DFT results

BN [F-43m], (110) surface, 9.0 Å film by revTPSS → ionization potential 6.65 eV
GeTe, (11-20) film, about 13 Å thick, with Cd for the outermost Ge by HSE → ionization potential 5.02 eV
W$_2$MoS$_6$, neutral antisite Mo on the S sublattice (MoS) (next to 2 Mo and 1 W) in a sheet, calculated in a cell of 27 atoms by r²SCAN (remark: doubtful) → ionization potential 5.63 eV
Al3P2As [P3m1], (11-20) surface, 7.8 Å film by GGA-PBEsol → ionization potential 5.62 eV
scandium(III) telluride (Sc$_2$Te$_3$) [No. 166], 2D sheet, 3-layer stack by r²SCAN → ionization potential 5.48 eV
Sn$_2$CGe [No. 31], (100) facet, 7.8 Å thick by r²SCAN → ionization potential 4.58 eV
rock salt magnesium oxide, (001) facet, 12.6 Å thick by PBE+D3(BJ) → ionization potential 5.26 eV [lab value: MgO (Fm-3m): ionisation energy = 6.7 eV (MIES)]
Ge$_2$Sb$_2$Se$_5$ [No. 164], 2D sheet, 2-layer stack by rev-vdW-DF2 → ionization potential 5.15 eV